Computed values

r2SCAN+rVV10//rev-vdW-DF2 gives the decomposition of surface-bound SiCl3N(CH3)2 to surface-bound N(CH3)2 and SiCl3 on silicon-terminated C54-TiSi2(111) (remark: the same calculation in rev-vdW-DF2 missed its lab check; only an estimate, as no saddle converged) an activation barrier relative to the adsorbed reactant of 1.41 eV and an apparent activation energy relative to the gas-phase reactant of 0.74 eV.